crystal; space group; case; functional; result
CuHg₂AlSe₄; I4̄, tetragonal; cell parameters taken from CuHg₂AlS₄; r²SCAN+D3(BJ)-ATM; computed lowest direct band-gap energy E_dir 0.661 eV
rhombohedral lanthanum aluminum oxide; R3̄c, rhombohedral; -3% isotropic strain within the (0001) plane; MACE-MPA-0 (machine-learned potential); "strain energy per atom 27.53 meV atom⁻¹; mean in-plane normal stress in the tension-positive convention -13.68 GPa"